{"compound": "CaMgAuIn", "space_group": "Cmc2_1, #36", "method": "r²SCAN", "interband ε2 (3 eV)": 12, "interband ε2 (5 eV)": 3.5}
{"compound": "ScZn2In", "space_group": "Amm2, #38", "method": "r²SCAN", "interband ε2 (0.5 eV)": 42, "interband ε2 (0.75 eV)": 37, "interband ε2 (1 eV)": 40, "interband ε2 (1.25 eV)": 36, "interband ε2 (1.5 eV)": 29, "interband ε2 (2 eV)": 21}
{"compound": "Y3NiSn5", "space_group": "P-62m", "method": "r²SCAN", "interband ε2 (0.5 eV)": 82, "interband ε2 (0.75 eV)": 40, "interband ε2 (1 eV)": 29, "interband ε2 (1.25 eV)": 25, "interband ε2 (1.5 eV)": 28, "interband ε2 (2 eV)": 20}
{"compound": "Ni5Si3", "space_group": "P63/mcm", "method": "r²SCAN", "interband ε2 (3 eV)": 10, "interband ε2 (5 eV)": 8.6}
{"compound": "La3Zr2TaN6", "space_group": "C2/m, #12", "method": "r²SCAN", "interband ε2 (3 eV)": 3.0, "interband ε2 (5 eV)": 6.0}
{"compound": "ordered SnTe0.8S0.2", "space_group": "I4/mmm, #139", "method": "r²SCAN+rVV10", "interband ε2 (3 eV)": 16, "interband ε2 (5 eV)": 2.7}
{"compound": "IrNb3S8", "space_group": "C2/m", "method": "r²SCAN+rVV10", "interband ε2 (0.5 eV)": 35, "interband ε2 (0.75 eV)": 14, "interband ε2 (1 eV)": 8.3, "interband ε2 (1.25 eV)": 6.2, "interband ε2 (1.5 eV)": 8.5, "interband ε2 (2 eV)": 7.5}
{"compound": "TmCoC2", "space_group": "Amm2, #38", "method": "r²SCAN", "interband ε2 (3 eV)": 12, "interband ε2 (5 eV)": 5.4}
{"compound": "Ac2PtZn3", "space_group": "Pmm2", "method": "r²SCAN", "interband ε2 (0.5 eV)": 101, "interband ε2 (0.75 eV)": 80, "interband ε2 (1 eV)": 54, "interband ε2 (1.25 eV)": 37, "interband ε2 (1.5 eV)": 21, "interband ε2 (2 eV)": 11}
{"compound": "LaYCu4", "space_group": "Immm, #71", "method": "r²SCAN", "interband ε2 (3 eV)": 10, "interband ε2 (5 eV)": 4.6}
{"compound": "Ba2MgZn3Al4", "space_group": "P-4m2, #115", "method": "r²SCAN", "interband ε2 (0.5 eV)": 40, "interband ε2 (0.75 eV)": 30, "interband ε2 (1 eV)": 21, "interband ε2 (1.25 eV)": 15, "interband ε2 (1.5 eV)": 18, "interband ε2 (2 eV)": 21}
{"compound": "Hf6NiSb2", "space_group": "P-62m, #189", "method": "r²SCAN", "interband ε2 (3 eV)": 14, "interband ε2 (5 eV)": 10}
{"compound": "Sr2Ga2Sn3", "space_group": "C2/m", "method": "r²SCAN", "interband ε2 (0.5 eV)": 57, "interband ε2 (0.75 eV)": 37, "interband ε2 (1 eV)": 31, "interband ε2 (1.25 eV)": 32, "interband ε2 (1.5 eV)": 29, "interband ε2 (2 eV)": 20}
{"compound": "Ta3CrB8", "space_group": "P6/mmm", "method": "r²SCAN", "interband ε2 (3 eV)": 11, "interband ε2 (5 eV)": 8.6}
{"compound": "Pt2Cu3Ga", "space_group": "Pmm2, #25", "method": "r²SCAN", "interband ε2 (3 eV)": 10, "interband ε2 (5 eV)": 6.5}
{"compound": "Cu2Au5Al", "space_group": "Pbam, #55", "method": "r²SCAN", "interband ε2 (3 eV)": 8.5, "interband ε2 (5 eV)": 5.0}